DFT results

SevenNet-l3i5 (machine-learned potential) run on TaCuGe [P4/nmm, tetragonal] finished: G_VRH = 39.40 GPa, isotropic Young's modulus in the Voigt–Reuss–Hill (VRH) scheme = 109.7 GPa, elastic stiffness c11 = 198.9 GPa, elastic stiffness c12 = 182.8 GPa, elastic stiffness c13 = 121.4 GPa, elastic stiffness c33 = 267.9 GPa